According to rev-vdW-DF2, NH2 adsorbed on Mo(110) with a precoverage of 1.8 CH2CHCHCH2 nm⁻² (cell cross-section 1.12 nm^2) (remark: the layer has a lower arrangement that the search missed) has a shortest bond from adsorbate N to surface Mo of 2.18 Å and a N-H bond length within the adsorbate of 1.03 Å.